Compound; Symmetry; System; Method; Longest distance from Ir to its first shell of neighbours [Å]; Strain normal to the (001) plane [%]
IrMoO5; Amm2; -2.4% biaxial strain in the (001) plane; DFT (r2SCAN); 2.055; 1.103